crystal & symmetry & method & result \\
\hline
Ra2LaCu2CoO7 & Pmmm & r2SCAN+U & volume per atom 14.5 A^3/atom \\
LaYCu2Ge2 & P-3m1 & r²SCAN & principal EFG component Vzz at the Cu site 7.55 ×10²¹ V/m²; EFG asymmetry parameter η at the Cu site 0.00; absolute value of the nuclear quadrupole coupling constant of copper 40.2 MHz; highest nuclear quadrupole resonance frequency of copper 20.1 MHz; principal EFG component Vzz at the Ge site -0.54 ×10²¹ V/m²; EFG asymmetry parameter η at the Ge site 0.00 \\
La2IrPdGe4 & Amm2 & r²SCAN & ΔEf -0.89 eV per atom \\
La4NiB14 & P4/mnc & r²SCAN & imaginary dielectric function ε2 (interband only) at 3 eV 9.8; imaginary dielectric function ε2 (interband only) at 5 eV 8.3 \\
Ba3CaSn2O9 & P-3m1 & HSE06 & computed band gap in one spin channel 4.87 eV \\
NbCo2Zn & P4/mmm & r²SCAN & absolute value of the nuclear quadrupole coupling constant of cobalt 39.8 MHz; highest nuclear quadrupole resonance frequency of cobalt 8.33 MHz; principal EFG component Vzz at the Zn site -3.30 ×10²¹ V/m²; EFG asymmetry parameter η at the Zn site 0.33; absolute value of the nuclear quadrupole coupling constant of zinc 9.73 MHz; highest nuclear quadrupole resonance frequency of zinc 2.86 MHz \\
ZnGaAl14 & Amm2 & r²SCAN & volume per atom 15.9 A^3/atom \\
Li4CoTiO6 & C2 & HSE06 & computed bandgap energy 2.96 eV \\
Eu3Ir2H12 & P-3m1 & r²SCAN & density of states effective mass for electrons 1.9 m_0; CB effective density of states at 300 K 6.4e+19 per cm³; energy separation to the next conduction band of the same spin 0.56 eV; ΔE from CBM to opposite-spin CBM 0.26 eV; hole DOS mass mdh 49 m_0; effective density of states in the valence band at 300 K 8.6e+21 per cm³ \\
Sb4O5Cl2 & P21/c & r2SCAN+rVV10 & average electron effective mass 1.30 m_0 \\
C18H10Cl8CuF4N2S2 & P-1 & r2SCAN+rVV10 shifted to the HSE06 gap & static index of refraction (electronic only) 1.77; ε_inf 3.13; real part of the complex refractive index at 589 nm 1.81; optical birefringence (λ → ∞) 0.147; refractive-index anisotropy at 589 nm 0.159; reciprocal dispersive power 27 \\
SrZrP2 & R-3m & r²SCAN & plasma frequency 1.72 eV; rms electron group velocity at EF 5.15 ×10⁵ m/s; product of electrical resistivity ρ and carrier mean free path λ 86.6 ×10⁻¹⁶ Ω m²; minimum plasma frequency 1.50 eV; largest intraband plasma frequency 1.83 eV; ρλ along the most favorable axis 78.5 ×10⁻¹⁶ Ω m² \\